Crystal & Case & Functional & Remark & Zero-point correction to the activation energy of diffusion [eV] \\
\hline
additional O atom in a-Ti₃₅Si₂₂N₄₃ & avg. across cells & r²SCAN & not checked against measurements; a most stable site has a host atom moved to another place, and a lower one may have been missed; a site's energy may be too low, if the glass itself settled; a cell of the glass isn't fully settled; the settled glass's own saddles weren't calculated, which makes the barrier unsure; a learned potential made the glass & -0.03 \\
additional Cl atom in a-Ti₃₅Al₁₅N₅₀ & avg. across cells & r²SCAN & not checked against measurements; the glass itself settled at a site, which makes this unsure; the glass itself settled at a saddle, which makes this unsure; a cell of the glass isn't fully settled; the settled glass's own saddles weren't calculated, which makes the barrier unsure; a most stable site has a host atom moved to another place, and a lower one may have been missed; one hop may have a higher saddle; an unconverged hop may be higher; leaves out a cell with no converged saddle; a learned potential made the glass & 0.00 \\